Within r2SCAN+rVV10, amorphous Ge28Sn8Te64 (remark: a learned potential made the glass) is found to have a material density of 5.57 g/cm³. amorphous Co83B17 was studied in r2SCAN (remark: a learned potential made the glass; some cells are partly ordered), where its material density equals 8.48 g/cm³. amorphous Si51Al44Ti5 oxide was studied in a learned potential, where its mass density ρm equals 2.476 g/cm³, its total atom concentration equals 72.634 atoms/nm³ and its mean coordination of the cations equals 4.156. Within r2SCAN+rVV10, amorphous Ge6Se57Te37 (remark: a learned potential made the glass) is found to have a material density of 4.94 g/cm³. Within r2SCAN+rVV10, amorphous 54TiO2-24.1Ta2O5-21.9Nb2O5 (mol%) (remark: a learned potential made the glass) is found to have a material density of 5.38 g/cm³. amorphous 81.7SiO2-9.5P2O5-8.9B2O3 (mol%) was studied in r2SCAN+rVV10 (remark: a learned potential made the glass; the cells have voids), where its material density equals 2.19 g/cm³. Within r2SCAN, amorphous Fe60Ni21Zr19 (remark: a learned potential made the glass) is found to have a material density of 7.69 g/cm³. amorphous Fe77B14P9 was studied in r2SCAN (remark: a learned potential made the glass), where its material density equals 7.15 g/cm³. amorphous W61Al26Ti13 was studied in r2SCAN (remark: a learned potential made the glass), where its material density equals 12.965 g/cm³, its ⟨CN⟩ equals 12.628, its mean bond length equals 2.848 angstrom and its E_form equals 0.162 eV per atom. Within r2SCAN+rVV10, amorphous Si44Ge19Te37 (remark: a learned potential made the glass) is found to have a material density of 4.24 g/cm³. Within r2SCAN, amorphous Fe74Si14Zr12 (remark: a learned potential made the glass) is found to have a material density of 7.09 g/cm³. Within r2SCAN+rVV10, amorphous 85TiO2-8WO3-7ZrO2 (mol%) (remark: a learned potential made the glass) is found to have a material density of 4.38 g/cm³. Within r2SCAN+rVV10, amorphous Nb60La34Ti6 oxide (remark: a learned potential made the glass) is found to have a material density of 5.208 g/cm³, a Young's modulus of 74.006 GPa, an average cation coordination of 6.391, a mean bond length of 2.195 angstrom and an E_form of -3.224 eV per atom. Within a learned potential, amorphous As36Ge16Se37.4Te10.6 is found to have a mass density ρm of 4.456 g/cm³, a total atom concentration of 32.869 atoms/nm³ and a ⟨r⟩ of 2.702. Within a learned potential, amorphous Si86Ta14 oxynitride with 7% N is found to have a mass density ρm of 2.954 g/cm³, a total atom concentration of 65.702 atoms/nm³ and a mean coordination of the cations of 4.126. Within r2SCAN+rVV10, amorphous 60Al2O3-40TiO2 (mol%) (remark: a learned potential made the glass) is found to have a material density of 3.45 g/cm³. amorphous Ge50Te50 was studied in r2SCAN+rVV10 (remark: a learned potential made the glass), where its material density equals 5.531 g/cm³, its Young's modulus equals 29.545 GPa, its ⟨CN⟩ equals 3.017, its mean bond length equals 2.698 angstrom and its E_form equals 0.066 eV per atom. amorphous 57.5In2O3·42.5SnO2 was studied in r2SCAN+rVV10 (remark: a learned potential made the glass), where its material density equals 6.831 g/cm³, its Young's modulus equals 112.327 GPa, its average cation coordination equals 5.783, its mean bond length equals 2.138 angstrom and its E_form equals -1.775 eV per atom. amorphous Si0.56Mg0.44O1.115N0.296 was studied in r2SCAN+rVV10 (remark: a learned potential made the glass), where its material density equals 2.83 g/cm³. amorphous Fe60Co20P20 was studied in r2SCAN (remark: a learned potential made the glass; some cells are partly ordered), where its material density equals 7.39 g/cm³. amorphous 62.2Ta2O5-31.9MgO-5.9Al2O3 (mol%) was studied in r2SCAN+rVV10 (remark: a learned potential made the glass), where its material density equals 7.09 g/cm³. amorphous Si0.58Y0.37Al0.05O1.236N0.369 was studied in a learned potential, where its mass density ρm equals 3.689 g/cm³, its total atom concentration equals 76.663 atoms/nm³ and its mean coordination of the cations equals 4.989. amorphous Hf57Ti23La20 oxide was studied in r2SCAN+rVV10 (remark: a learned potential made the glass), where its material density equals 7.61 g/cm³. amorphous 59Ta2O5-22Y2O3-19Al2O3 (mol%) was studied in r2SCAN+rVV10 (remark: a learned potential made the glass), where its material density equals 6.72 g/cm³.